First-principles data

| formula | symmetry | case | method | remark | result |
|---|---|---|---|---|---|
| 4H-SiC | P6_3mc | carbon–silicon divacancy, kk configuration on the C and Si sublattices, M = 1 μ_B (q = -1) and 0 μ_B (q = -2), metastable structure at q = -2 | r2SCAN meta-GGA | such values missed their lab check | relaxation energy in charge state -1, from the equilibrium geometry of charge state -2 0.25 eV; Huang–Rhys S of the final charge state -1 after a vertical transition at the geometry of charge state -2 3.6; 1D effective phonon energy ħΩ, charge -1, -1/-2 CCD 56 meV; relaxation energy in charge state -2, from the equilibrium geometry of charge state -1 0.30 eV; Huang–Rhys S of the final charge state -2 after a vertical transition at the geometry of charge state -1 4.2; 1D effective phonon energy ħΩ, charge -2, -1/-2 CCD 61 meV |
| monoclinic HfO2 | - | W substitutional on Hf, total spin moment of 2 μB in the -2 charge state and 1 μB in the -3 charge state, with a metastable structure in the -3 charge state | HSE06 hybrid DFT | one charge is never the lowest (negative U); the same atoms are lower as another defect; one charge would lose its carrier to a band; from an extrapolated curve; such values missed their lab check | relaxation energy in charge state -3, from the equilibrium geometry of charge state -2 0.89 eV; Huang–Rhys S of the final charge state -3 after a vertical transition at the geometry of charge state -2 30 |
| alpha-quartz SiO2 | P3_221 | Ga substitutional on Si complexed with H at an interstitial site, spin-polarized, total moment 1 μB at charge state +1 and 0 μB at charge state 0 | HSE06 hybrid DFT | from an extrapolated curve; such values missed their lab check | relaxation energy in charge state +1, from the equilibrium geometry of charge state 0 0.99 eV; Huang–Rhys S of the final charge state +1 after a vertical transition at the geometry of charge state 0 22 |
| β-Si3N4 | P6_3/m | Rh substitutional on Si, spin-polarized, total moment 1 μB at charge state 0 and 2 μB at charge state -1 | r2SCAN meta-GGA | such values missed their lab check | relaxation energy in charge state 0, from the equilibrium geometry of charge state -1 0.65 eV; Huang–Rhys S of the final charge state 0 after a vertical transition at the geometry of charge state -1 12; 1D effective phonon energy ħΩ, charge 0, 0/-1 CCD 41 meV; relaxation energy in charge state -1, from the equilibrium geometry of charge state 0 0.67 eV; Huang–Rhys S of the final charge state -1 after a vertical transition at the geometry of charge state 0 13; 1D effective phonon energy ħΩ, charge -1, 0/-1 CCD 42 meV |
| zinc-blende SiGe | F-43m | silicon divacancy, chemically ordered alloy, total spin moment of 1 μ_B in the +1 charge state and 0 μ_B in the 0 charge state | r2SCAN meta-GGA | the same atoms are lower as another defect; it has rearranged away from the named sites; the spin is unsure; may be a broken-symmetry spin state; one charge would lose its carrier to a band; such values missed their lab check | relaxation energy in charge state +1, from the equilibrium geometry of charge state 0 0.04 eV; Huang–Rhys S of the final charge state +1 after a vertical transition at the geometry of charge state 0 3.5; 1D effective phonon energy ħΩ, charge +1, +1/0 CCD 12 meV; relaxation energy in charge state 0, from the equilibrium geometry of charge state +1 0.05 eV; Huang–Rhys S of the final charge state 0 after a vertical transition at the geometry of charge state +1 3.7; 1D effective phonon energy ħΩ, charge 0, +1/0 CCD 12 meV |
| beta-Ga2O3 | C2/m | Tc substitutional on Ga, on Ga bonded to 6 O at 2.00 Å on average, magnetization 1 μB per cell at charge +3 and 2 μB per cell at charge +2, not the lowest-energy form at charge +3 | DD-r²SCAN | such values missed their lab check | relaxation energy in charge state +3, from the equilibrium geometry of charge state +2 0.95 eV; Huang–Rhys S of the final charge state +3 after a vertical transition at the geometry of charge state +2 25; 1D effective phonon energy ħΩ, charge +3, +3/+2 CCD 30 meV; relaxation energy in charge state +2, from the equilibrium geometry of charge state +3 1.08 eV; Huang–Rhys S of the final charge state +2 after a vertical transition at the geometry of charge state +3 28; 1D effective phonon energy ħΩ, charge +2, +3/+2 CCD 32 meV |
| wurtzite GaN | P63mc | Sb on N's site, net spin 1 μB at charge +3 and 2 μB at charge +2 | HISS | the spin is unsure; a lower electronic state was found; such values missed their lab check | relaxation energy in charge state +3, from the equilibrium geometry of charge state +2 0.90 eV; relaxation energy in charge state +2, from the equilibrium geometry of charge state +3 2.20 eV |
| InGaZnO4 | P2/m | Zn on Ga's site next to interstitial H, with its cations ordered, net spin 1 μB at charge +1 and 0 μB at charge 0 | HSE06 hybrid DFT | from an extrapolated curve; such values missed their lab check | relaxation energy in charge state +1, from the equilibrium geometry of charge state 0 0.69 eV; Huang–Rhys S of the final charge state +1 after a vertical transition at the geometry of charge state 0 23 |
| monoclinic ZrO2 | P2_1/c | Os substitutional on Zr, spin-polarized, total moment 2 μB at charge state 0 and 1 μB at charge state -1 | DD-r²SCAN | such values missed their lab check | relaxation energy in charge state 0, from the equilibrium geometry of charge state -1 0.88 eV; Huang–Rhys S of the final charge state 0 after a vertical transition at the geometry of charge state -1 16; 1D effective phonon energy ħΩ, charge 0, 0/-1 CCD 49 meV; relaxation energy in charge state -1, from the equilibrium geometry of charge state 0 0.88 eV; Huang–Rhys S of the final charge state -1 after a vertical transition at the geometry of charge state 0 16; 1D effective phonon energy ħΩ, charge -1, 0/-1 CCD 47 meV |
| wurtzite AlN | P63mc | Ge on N's site, net spin 0 μB at charge +5 and 1 μB at charge +4 | r2SCAN meta-GGA | one charge is never the lowest (negative U); an unsure charge correction; such values missed their lab check | relaxation energy in charge state +5, from the equilibrium geometry of charge state +4 1.70 eV; relaxation energy in charge state +4, from the equilibrium geometry of charge state +5 1.45 eV |
| hexagonal La2O3 | P-3m1 | vacancy of O, on the O site with 4 La neighbours at a mean 2.39 Å, net spin 0 μB at charge +2 and 1 μB at charge +1, in a metastable form at charge +1 | r2SCAN meta-GGA | such values missed their lab check | relaxation energy in charge state +2, from the equilibrium geometry of charge state +1 0.99 eV; Huang–Rhys S of the final charge state +2 after a vertical transition at the geometry of charge state +1 36; 1D effective phonon energy ħΩ, charge +2, +2/+1 CCD 22 meV; relaxation energy in charge state +1, from the equilibrium geometry of charge state +2 1.01 eV; Huang–Rhys S of the final charge state +1 after a vertical transition at the geometry of charge state +2 36; 1D effective phonon energy ħΩ, charge +1, +2/+1 CCD 22 meV |
| C | Fd-3m | Be on C's site, net spin 1 μB at charge -1 and 0 μB at charge -2 | DD-r²SCAN | such values missed their lab check | relaxation energy in charge state -1, from the equilibrium geometry of charge state -2 0.33 eV; Huang–Rhys S of the final charge state -1 after a vertical transition at the geometry of charge state -2 3.1; 1D effective phonon energy ħΩ, charge -1, -1/-2 CCD 107 meV; relaxation energy in charge state -2, from the equilibrium geometry of charge state -1 0.39 eV; Huang–Rhys S of the final charge state -2 after a vertical transition at the geometry of charge state -1 2.9; 1D effective phonon energy ħΩ, charge -2, -1/-2 CCD 132 meV |
| alpha-Al2O3 | - | Au at an interstitial site, spin-polarized, total moment 1 μB at charge state +2 and 0 μB at charge state +1 | r2SCAN meta-GGA | the same atoms are lower as another defect; it has rearranged away from the named sites; such values missed their lab check | relaxation energy in charge state +2, from the equilibrium geometry of charge state +1 1.22 eV; Huang–Rhys S of the final charge state +2 after a vertical transition at the geometry of charge state +1 54; 1D effective phonon energy ħΩ, charge +2, +2/+1 CCD 17 meV; relaxation energy in charge state +1, from the equilibrium geometry of charge state +2 1.56 eV; Huang–Rhys S of the final charge state +1 after a vertical transition at the geometry of charge state +2 71; 1D effective phonon energy ħΩ, charge +1, +2/+1 CCD 17 meV |
| Ge | - | lattice vacancy complexed with F at an interstitial site, spin-polarized, total moment 1 μB at charge state 0 and 2 μB at charge state -1 | DD-r²SCAN | the spin is unsure; such values missed their lab check | relaxation energy in charge state 0, from the equilibrium geometry of charge state -1 0.07 eV; Huang–Rhys S of the final charge state 0 after a vertical transition at the geometry of charge state -1 7.1; 1D effective phonon energy ħΩ, charge 0, 0/-1 CCD 9 meV; relaxation energy in charge state -1, from the equilibrium geometry of charge state 0 0.09 eV; Huang–Rhys S of the final charge state -1 after a vertical transition at the geometry of charge state 0 8.8; 1D effective phonon energy ħΩ, charge -1, 0/-1 CCD 10 meV |
| GaAs | - | As on the Ga site, spin-polarized, total moment 0 μB at charge state +2 and 1 μB at charge state +1 | DD-r²SCAN | such values missed their lab check | relaxation energy in charge state +2, from the equilibrium geometry of charge state +1 0.16 eV; Huang–Rhys S of the final charge state +2 after a vertical transition at the geometry of charge state +1 7.7; 1D effective phonon energy ħΩ, charge +2, +2/+1 CCD 20 meV; relaxation energy in charge state +1, from the equilibrium geometry of charge state +2 0.17 eV; Huang–Rhys S of the final charge state +1 after a vertical transition at the geometry of charge state +2 8.1; 1D effective phonon energy ħΩ, charge +1, +2/+1 CCD 20 meV |
| ZnSe | - | Ni substitutional on Zn, spin-polarized, total moment 2 μB at charge state 0 and 1 μB at charge state -1 | r2SCAN meta-GGA | such values missed their lab check | relaxation energy in charge state 0, from the equilibrium geometry of charge state -1 0.20 eV; Huang–Rhys S of the final charge state 0 after a vertical transition at the geometry of charge state -1 12; 1D effective phonon energy ħΩ, charge 0, 0/-1 CCD 14 meV; relaxation energy in charge state -1, from the equilibrium geometry of charge state 0 0.19 eV; Huang–Rhys S of the final charge state -1 after a vertical transition at the geometry of charge state 0 11; 1D effective phonon energy ħΩ, charge -1, 0/-1 CCD 14 meV |
| Si | - | lattice vacancy complexed with Li at an interstitial site, spin-polarized, total moment 2 μB at charge state -1 and 1 μB at charge state -2 | DD-r²SCAN | the spin is unsure; such values missed their lab check | relaxation energy in charge state -1, from the equilibrium geometry of charge state -2 0.16 eV; Huang–Rhys S of the final charge state -1 after a vertical transition at the geometry of charge state -2 7.3; 1D effective phonon energy ħΩ, charge -1, -1/-2 CCD 22 meV; relaxation energy in charge state -2, from the equilibrium geometry of charge state -1 0.17 eV; Huang–Rhys S of the final charge state -2 after a vertical transition at the geometry of charge state -1 7.1; 1D effective phonon energy ħΩ, charge -2, -1/-2 CCD 24 meV |